Calculated properties

Compound & System & Theory & Elevation of Cl relative to its starting height at an elapsed time of 10.29 fs [angstrom] & Elevation of Cl relative to its starting height at an elapsed time of 22.83 fs [angstrom] & Elevation of Cl relative to its starting height at an elapsed time of 38.23 fs [angstrom] & Elevation of Cl relative to its starting height at an elapsed time of 55.83 fs [angstrom] & Elevation of Cl relative to its starting height at an elapsed time of 80.03 fs [angstrom] \\
\hline
Si(111) with one Si-H bond per outermost atom, of which 0.9 per nm² are converted to Si-Cl & recoil ejection of Cl from the surface, single trajectory, topmost Cl bonded to 1 surface Si atom and given 4.894 eV of kinetic energy along the outward normal, 1.15 nm² supercell, T = 0 K & r2SCAN molecular dynamics & 0.51 & 1.04 & 1.56 & 2.02 & 2.54 \\